Calculated properties

## cubic CMg₂Rh₆(111) (space group Fm3̄m), 9.0 Å thick film
vdW-DF2 results
work function: 4.99 eV

## orthorhombic CoZr₄(010) (space group Ibam), 18.9 Å thick film
r2SCAN meta-GGA results
work function: 3.47 eV

## orthorhombic Ni₂P₃V₄(010) (space group Amm2), 20.9 Å thick film
HSE06 hybrid DFT results
work function: 4.10 eV

## Nb₂NiS₄Se₂, point defect Sb_S (next to 3 Nb) in a sheet, on 1 of 12 sublattice sites
r2SCAN meta-GGA results
remark: doubtful
work function: 5.15 eV

## tetragonal In₂Mg₄N(110) (space group I4₁/amd), 4.6 Å thick film
HSE06 hybrid DFT results
work function: 3.70 eV

## orthorhombic Hf₃P(010) (space group Cmcm), 5.1 Å thick film
DFT (PBEsol) results
work function: 4.12 eV

## monoclinic Cu₄Pd(010) (space group C2/m), 7.3 Å thick film
DFT (PBEsol) results
work function: 4.73 eV

## tetragonal GaLa₂Pd(110) (space group P4/mmm), 5.1 Å thick film
DFT-LDA results
work function: 2.83 eV

## orthorhombic Nb₅PdRu₆(001) (space group Immm), 12.7 Å thick film
HSE06 hybrid DFT results
work function: 4.62 eV

## tetragonal Ag₂BaY(110) (space group P4/mmm), 8.0 Å thick film
DFT-LDA results
work function: 2.00 eV

## Au₃SbSn₂, (110) surface slab, around 13 Å in thickness, indices relative to the ordered structure's axes, outermost Sn exchanged for In
MS-B86bl results
work function: 4.14 eV

## CoCu2Al4 (space group R-3m), (11-20) surface, 5.5 Å film
r2SCAN meta-GGA results
work function: 4.26 eV

## tetragonal Ag₃Cu₇(101) (space group P4/mmm), 11.2 Å thick film
vdW-DF2 results
work function: 4.72 eV

## tetragonal AgCaGeNi(100) (space group P4/nmm), 5.9 Å thick film
DFT (PBEsol) results
work function: 3.20 eV

## monoclinic Ag₇Cu₂(100) (space group C2/m), 17.3 Å thick film
DFT-LDA results
work function: 4.66 eV

## monoclinic As₃Mo₂(001) (space group P2₁/m), 8.6 Å thick film
HSE06 hybrid DFT results
work function: 4.94 eV